Computed values

1. Ba2CuAu3Sb4 (barium copper gold antimonide) (P-4m2, #115): r2SCAN+rVV10 abs(CQ) for Cu 3.71 MHz, highest ν_NQR(Cu) 1.85 MHz
2. C5H8N4O4 (Cc, #9): HSE06 hybrid DFT calculated lowest direct bandgap 4.92 eV, calculated energy gap including spin-orbit interaction 4.92 eV